Simulation summary

tetragonal Si2BAs (I-42d, tetragonal), (001) surface, terminated by BAs over 2 Si, from the bulk band edges by HSE -> EA 4.56 eV
orthorhombic SrMg2NiF8 (Cmmm, orthorhombic), (010) surface, terminated by F over F and SrMg2NiF4, from the bulk band edges by HSE -> EA 2.03 eV
karrooite (MgTi2O5) (Cmcm, orthorhombic), (023) surface, terminated by O over O and O, from the bulk band edges by r²SCAN -> EA 4.22 eV
orthorhombic WOF3 (P212121, orthorhombic), (001) surface, terminated by half a layer of F over W, from the bulk band edges by r²SCAN+U -> EA 6.03 eV
monoclinic CuMg2InSe4 (Cm, monoclinic), (001) surface, terminated by Cu over Se, from the bulk band edges by HSE -> EA 4.01 eV
Ruddlesden-Popper SrLa2Al2O7 (I4/mmm), (101) surface, ending in half a plane of Sr over O, from the bulk band edges by r²SCAN -> EA 0.53 eV
rhombohedral ordered Ba0.5Sr0.5Se0.5S0.5 (R3m, rhombohedral), (10-11) surface, terminated by half a layer of Ba over S, from the bulk band edges by r²SCAN+rVV10 -> EA 1.29 eV
AgCuZnSiTe4 (I-4), (110) surface, ending in half a plane of AgCuTe2 over Te, from the bulk band edges by r²SCAN+rVV10 -> EA 4.67 eV
cubic HfV2O7 (Pa-3, cubic), (100) surface, terminated by O over V, from the bulk band edges by r²SCAN -> EA 6.23 eV
trigonal ordered Cd0.5Zn0.5Se0.5S0.5 (P3m1, trigonal), (10-12) surface, terminated by half a layer of Cd over Se, from the bulk band edges by HSE -> EA 4.04 eV
tetragonal MnTi2O4 (I41/a, tetragonal), (001) surface, terminated by half a layer of Mn over 2 O, from the bulk band edges by HSE -> EA 3.01 eV
trigonal SrFeRuO6 (P312, trigonal), (11-22) surface, terminated by O over 2 O, from the bulk band edges by r²SCAN+U -> EA 5.50 eV
In2TeS4 (I4/m), (110) surface, ending in half a plane of Te over S, from the bulk band edges by r²SCAN+rVV10 -> EA 3.87 eV
orthorhombic BaTm2S4 (Pnma, orthorhombic), (101) surface, terminated by S over Tm, from the bulk band edges by HSE (remark: 4f levels left out) -> EA 3.81 eV
monoclinic BaV3O8 (P21/m, monoclinic), (10-1) surface, terminated by O over V, O, 2 O and VO2, from the bulk band edges by HSE -> EA 5.11 eV
half-Heusler YNiBi, (100) surface, terminated by YBi over Ni, from the bulk band edges by HSE -> EA 3.03 eV
triclinic C10H8CoN6O4S2 (P-1, triclinic), (111) surface, terminated by H (out of CHN) over H and C, from the bulk band edges by HSE -> EA 3.97 eV
rhombohedral Sr3EuRhO6 (R-3c, rhombohedral), (10-11) surface, terminated by O over SrEu, from the bulk band edges by r²SCAN -> EA 2.28 eV
triclinic Bi2MnCrO6 (P1, triclinic), (110) surface, terminated by O over O and O, from the bulk band edges by HSE -> EA 3.07 eV
monoclinic YRuO4 (P21/c, monoclinic), (001) surface, terminated by O over Y, from the bulk band edges by r²SCAN -> EA 4.47 eV
tetragonal ordered BeSn0.5Si0.5As2 (I-4, tetragonal), (110) surface, terminated by BeSnAs2 over As, from the bulk band edges by HSE -> EA 3.94 eV
Ga-1212 (Sr2PrCu2GaO7), (310) surface, terminated by Cu over Sr, from the bulk band edges by r²SCAN (remark: 4f levels left out) -> EA 3.63 eV
monoclinic CsUO2(SeO3)Cl (P21/c, monoclinic), (010) surface, terminated by Cl over O, O, USe, 2 O and O, from the bulk band edges by HSE -> EA 5.50 eV
rhombohedral Bi6IrO12 (R-3, rhombohedral), (11-20) surface, terminated by Bi over O and BiO, from the bulk band edges by HSE -> EA 3.69 eV